DFT results

| Formula | System | Theory | Remark | ²⁷Al quadrupolar coupling constant [MHz] | η$_{EFG}$ |
|---|---|---|---|---|---|
| α-Al$_{2}$O$_{3}$ | F$_{\mathrm{O}}$–Hf$_{\mathrm{Al}}$ complex, charge +1, spin 1/2, about C1 symmetry, nucleus: Al with 5 O at 1.77 to 2.03 Å, 2.8 Å from the atom with the most spin | HSE06 | the sign means little, as η is near 1 | 5.90 | 0.91 |